Simulation summary

1. amorphous InGaZnO4 (cooled at 3 K/ps), O atom (bonded to 1 In, 1 Ga and 2 Zn at 1.94 to 2.14 Å), defect-free, quenched sample 8: HSE06 on r2SCAN geometries (remark: such values missed their lab check; a learned potential made the glass) nuclear quadrupole coupling constant C_Q of ¹⁷O 2.47 MHz